Computed values

Crystal	Space group	System	Theory	Remark	Result
Pt5PdCu6	P2/m, monoclinic	Ag substituting for Pt (next to 8 Cu and 4 Pt), 1 in 10	DFT (PBEsol)	-	density of electronic states g(E) within roughly 0.4 eV on either side of the Fermi level 0.931 states/eV per atom
RhCo3Sb12	R-3, rhombohedral	neutral Rh antisite on the Co site, 32-atom cell, from the pure elements	MACE-MPA-0 (machine-learned potential)	-	energy of formation -0.84 eV
Y2CI2	R-3m, rhombohedral	nanosheet, 1 layer	vdW-DF2	-	me* 0.34 m₀
rock-salt InAs	Fm-3m	-	rSCAN	-	density of electronic states g(E) within roughly 0.4 eV on either side of the Fermi level 0.463 states/eV per atom
Sc6N5	C2/m, monoclinic	neutral N monovacancy (site 3 of 3), 33-atom cell, Sc-rich	hybrid DFT (HSE06)	doubtful: it includes the strain energy of another functional's geometry	energy of formation 0.23 eV
CoTi2Se4	C2/m	(001) surface, 10.7 Å film	SevenNet-0 (machine-learned potential)	-	surface formation energy 0.88 J/m^2
Mg2SiO4	Cmc21, orthorhombic	Mo substituting for Si, 1 in 6	r2SCAN+D3(BJ)-ATM	-	net spin magnetic moment per cell 2 Bohr magnetons
TiSn3S8	P-3m1	Sb substituting for S (site 3 of 4), 1 in 24	rev-vdW-DF2	doubtful: the moment doesn't fit the electron count, so bands are partly filled on this k-mesh	net spin magnetic moment per cell 0.750 Bohr magnetons; maximum site-projected spin moment 0.105 Bohr magnetons
YRhH6	R-3m, rhombohedral	-	optB88-vdW	-	calculated maximum gap around the Fermi energy 1.308 eV; calculated gap between the highest occupied and lowest unoccupied levels 1.308 eV
RuRh2Pd	P4/mmm, tetragonal	-	mTASK	-	density of electronic states g(E) within roughly 0.2 eV on either side of the Fermi level 1.034 states/eV per atom; average vF 4.911 10⁵ m/s
La4Au3Ag	Pm, monoclinic	Cd substituting for Ag, 1 in 4	r2SCAN+rVV10+SOC	-	density of electronic states g(E) within roughly 0.4 eV on either side of the Fermi level 0.841 states/eV per atom
PdNiGe (10-10)	P-62m, hexagonal	5.4 Å film	r2SCAN+rVV10	-	workfunction 4.69 eV
SrTa2O6	Pnma, orthorhombic	Re substituting for Ta, 1 in 8	DFT (r2SCAN)	-	net spin magnetic moment per cell 2 Bohr magnetons
CaYO2Cl (010)	C2/m, monoclinic	3.9 Å film	DFT (PBEsol)	-	IP 5.60 eV
ZrMnPt2	I-4m2, tetragonal	-	DFT (PBEsol)	-	mean atomic volume 15.8 A^3/atom
ZnHgGe2P3As	P1, triclinic	-	DFT (PBEsol)	-	me* 0.04 m₀
Y3LuSc4In4O2	Amm2, orthorhombic	-	DFT (r2SCAN)	-	mean shortest distance from Lu to any other atom 2.546 angstrom
Zr5Sn3C	P63/mcm, hexagonal	neutral Sn antisite on the Zr site (8-fold site), 36-atom cell	r2SCAN+SOC	doubtful: the average over energy may be far from the value at the Fermi level itself, and can even change the other way	density of electronic states g(E) within roughly 0.4 eV on either side of the Fermi level 0.466 states/eV per atom
La8Ir3RhAu3	R-3m, rhombohedral	neutral Ir monovacancy, 30-atom cell	BLYP	-	density of electronic states g(E) within roughly 0.4 eV on either side of the Fermi level 0.731 states/eV per atom
Ta2Mo2S3Se5	P3m1	neutral Se vacancy (site 1 of 5), 48-atom cell, from the pure elements	TM	doubtful: it includes the strain energy of another functional's geometry	energy of formation 3.38 eV
alpha-OsP4 (010)	-	18.7 Å film	HISS	doubtful: it includes the strain energy of another functional's geometry	surface formation energy 1.88 J/m^2
Sn2SSe3	P-1	-	rev-vdW-DF2	-	mean atomic volume 26.2 A^3/atom
ScNb2O6	P21/c, monoclinic	-	DFT (PBEsol)	-	mean atomic volume 11.7 A^3/atom
RbMgSbBr6 (11-20)	P312, trigonal	7.1 Å film	PBEsol+D3	doubtful: it includes the strain energy of another functional's geometry	surface formation energy 0.25 J/m^2